Computed values

| formula | symmetry | system | functional | remark | result |
|---|---|---|---|---|---|
| monoclinic HfO2 | P21/c | C on O's site next to interstitial H, charge 0, spin 1/2, on the O site with 3 Hf at a mean 2.08 Å, about C1 symmetry, nucleus: Hf with 6 O at 2.08 to 2.21 Å, 1 C at 2.18 Å and 1 H at 2.24 Å, 2.18 Å from the atom with the most spin | DD-PBE0 on HSE06 geometries | this charge is never the stable one; the isotropic part lacks core polarization | ¹⁷⁷Hf Fermi contact hyperfine interaction 24.3 MHz; ¹⁷⁷Hf anisotropic hyperfine parameter b (A∥ = a + 2b) 3.56 MHz |
| freestanding (110) film of cubic-phase CeO2 (fluorite, space group Fm-3m) with a thickness of 9 cation layers | - | bare surfaces | r2SCAN+rVV10 | this method missed its lab check | cation layer 1–2 spacing change vs. bulk (layer 1 at surface, avg. of both sides) -13.3 %; cation layer 2–3 spacing change vs. bulk (layer 1 at surface, avg. of both sides) 6.6 %; cation layer 3–4 spacing change vs. bulk (layer 1 at surface, avg. of both sides) -2.5 %; cation layer 4–5 spacing change vs. bulk (layer 1 at surface, avg. of both sides) 0.7 % |
| cubic AsB | F-43m | Ge atom occupying an As lattice site (Ge_As), 1E20 defects/cc, defect charge -1, free-carrier scattering off | PBEsol (partly with r2SCAN force constants) + T-matrix and Boltzmann transport | the same calculation in r2SCAN missed its lab check on dopants that give free carriers; the change in the bonds probably reaches beyond the atoms calculated | lattice thermal conductivity at 300 K with a boundary scattering length of 20 nm 23.8 W/(m·K); lattice thermal conductivity at 300 K with a boundary scattering length of 100 nm 99.5 W/(m·K); lattice thermal conductivity at 300 K with a boundary scattering length of 1000 nm 419 W/(m·K) |
| MoF6···Si(NH2)4 reactant complex on the gas-phase pathway to Mo(NH2)F5 + SiF(NH2)3 | - | singlet; second reactant: a molecular model of an amino group; surface modeled: silicon nitride | ωB97X-D3(BJ) | - | molar entropy at 298 K and 1 bar referenced to the isolated reactants -162.1 J/(mol K); total Hirshfeld charge of the reactant 1 fragment -0.25 e |
| OH on GaN(0001) with the top Ga atoms 75% NH2- and 25% NH3-covered | - | molecular adsorbate, areal density 0.95 nm⁻² | HSE06-D3//r2SCAN+rVV10 | not checked against measurements; the slab has an unscreened polarization field; at best metastable, as a reacted form is lower in r2SCAN+rVV10 | adsorption energy (negative if bound) -0.41 eV |
| stepped Mo(321) with one Mo atom at a depth of 4.0 Å replaced by Cu | - | - | r2SCAN+rVV10 on rescaled rev-vdW-DF2 geometries | the same calculation in rev-vdW-DF2 missed its lab check on pure metals | Cu_Mo defect formation energy with chemical potentials from solid Cu and solid Mo 1.18 eV |
| amorphous In-Ga-Zn-O (In:Ga:Zn = 1:1:2) | - | H atom (neighbours Zn at 1.69 Å (which has 3 O), Zn at 1.74 Å (4 O), In at 2.42 Å (4 O); nearest O at 2.71 and 2.74 Å) at an O vacancy holding one H (charge 0; as H on metal; the missing O was bonded to 1 In and 3 Zn; nearest metals Zn at 1.7 Å, In at 1.9 Å, Zn at 2.1 Å, Zn at 2.6 Å and Zn at 3.5 Å) | HSE06 on r2SCAN geometries | not checked against measurements; a learned potential made the glass; it may ionize in a larger cell; this form is never the stable one in HSE06 | isotropic ¹H HFCC 114 MHz; ¹H HFCC (smallest-magnitude principal component) 109 MHz; principal ¹H hyperfine coupling constant of intermediate magnitude 110 MHz; principal ¹H hyperfine coupling constant of greatest magnitude 122 MHz |
| Cu(110) slab with a single Zn-for-Cu substitution at 2.5 Å depth | - | - | rev-vdW-DF2 | - | height of Zn relative to the top atomic plane of the clean surface -2.47 Å; distance of Zn from the ideal lattice position 0.01 Å; shortest Zn–Cu distance 2.50 Å; Zn Bader charge 0.24 e; maximum host-atom displacement Δr_max 0.03 Å |
| amorphous In-Ga-Zn oxide (In:Ga:Zn = 3:1:2) | - | Zn atom (neighbours O at 1.90, 1.93, 1.98 and 2.00 Å; nearest metal In at 2.74 Å; 3.99 Å from the defect) at interstitial H (charge +1; as a hydroxyl; nearest metals In at 2.6 Å, In at 2.6 Å, In at 2.7 Å, Ga at 2.8 Å and Ga at 2.9 Å) | LAK on r2SCAN geometries | such values missed their lab check; a learned potential made the glass | ⁶⁷Zn quadrupolar coupling constant C_Q -20.1 MHz; electric field gradient asymmetry parameter 0.31 |
| oxidative addition reaction Pt(CH3)2 + N2H4 → Pt(CH3)2(NH2)2 in the gas phase | - | - | PBE0-D3(BJ)//ωB97X-D3(BJ) | the same calculation in ωB97M-V missed its lab check on activation energies; spin-contaminated | 298 K enthalpy of the transition structure for elementary step 2 of 2 on the singlet PES relative to infinitely separated reactants 49.6 kJ/mol |
| α-cristobalite SiO2(101) with 4.9 single silanols per nm² | - | C atom (in C5H13O2Si; bonded to 2 H and 2 C) of the adsorbed product of the step O-H* + Si(nPr)(OMe)3 → O-Si(nPr)(OMe)2* + MeOH, coverage 0.61 per nm² | HSE06 ΔSCF on r2SCAN+rVV10 geometries | not checked against measurements; the product may have lower forms | core-level C 1s binding-energy shift (relative to C bonded to 2 H and 2 C in gaseous Si(nPr)(OMe)3) -0.02 eV |
| the gas-phase dissociative ionization e⁻ + BMe(OH2) → BMe⁺ + H2O + 2 e⁻ | - | - | r2SCAN-D4//ωB97X-D3(BJ) | not checked against measurements | minimum energy thermochemically required for the reaction at 0 K 8.56 eV |